Calculated properties

With PBE, we obtain for ordered Na0.5Li0.5CuO2 (No. 2) (biaxially strained by +0.5% in the (010) plane) an atomic volume of 11 Å^3/atom.